{"compound": "cubic InAs(111)A deposited on rhombohedral Bi2Te3(0001)", "method": "r2SCAN+rVV10", "smallest cross-interface atomic separation [Å]": 2.56, "interface dipole Δ [eV]": 0.0822}
{"compound": "hexagonal Mg(10-10) contact to monoclinic GeS2(001)", "method": "r2SCAN+rVV10 with HSE06 band edges", "remark": "this method failed a lab check: a barrier's change between two metals on one substrate", "n-SBH [eV]": 1.33, "p-SBH [eV]": 2.12}
{"compound": "tetragonal ZnGa2Te4(001) on top of cubic Si(100), lattice match 2", "method": "r2SCAN+rVV10 with HSE06 band edges", "valence-band offset (film minus the substrate) [eV]": -0.336, "conduction-band offset (film minus the substrate) [eV]": 0.0876}
{"compound": "cubic Ni(100) contact to cubic AlP(100)", "method": "r2SCAN+rVV10 with HSE06 band edges", "remark": "this method failed a lab check: a barrier's change between two metals on one substrate", "n-SBH [eV]": 1.29, "p-SBH [eV]": 0.978}